DFT results

compound  space group  system  method  quadrupole coupling eQVzz/h of ²⁷Al [MHz]  field-gradient asymmetry η  net spin on the atom (in its Voronoi cell) [electrons]  net s spin on the atom (in its PAW sphere) [electrons]  net p spin on the atom (in its PAW sphere) [electrons]  net d spin on the atom (in its PAW sphere) [electrons]
alpha-aluminum oxide  R-3c  O_i, charge +1, spin 1/2, about C1 symmetry, nucleus: Al with 6 O at 1.75 to 1.94 Å, 1.76 Å from the atom with the most spin  DFT-HSE06  -12.3  0.21  -0.006  -0.003  -0.004  -0.001